Calculated properties

LaPtIn (P-62m), (10-10) surface, 13.4 Å film by DFT-PBE -> mean distance to the nearest neighbour 2.919 Å, distance between the film's outermost nuclei 11.82 Å, shortest distance between two atoms 2.803 Å
Na3Pb2 (C2/m), (110) surface, 10.1 Å film by DFT (LDA) -> mean distance to the nearest neighbour 3.164 Å, distance between the film's outermost nuclei 7.385 Å, shortest distance between two atoms 3.151 Å